DFT results

α-quartz silicon dioxide (P3221), C(O)–B(Si), charge +1, atom: O with 1 C at 1.28 Å and 1 Si at 1.76 Å, 1.3 Å from the defect; r2SCAN; ground-state q_Bader(O) -1.30 e; change in O Bader charge relative to the perfect crystal 0.32 e
monoclinic hafnium dioxide, As(Hf) center, charge state +1; r2SCAN; mean QTAIM charge q(O) of 2 atoms 1.8 Å from the centre of the defect -1.25 e; mean QTAIM charge q(O) of 3 atoms 1.9 Å from the centre of the defect -1.25 e; O Bader charge (one atom, 2.0 Å from the defect center) -1.29 e; O Bader charge (one atom, 2.9 Å from the defect center) -1.28 e; Hf Bader charge (one atom, 3.1 Å from the defect center) 2.65 e; Hf Bader charge (one atom, 3.3 Å from the defect center) 2.66 e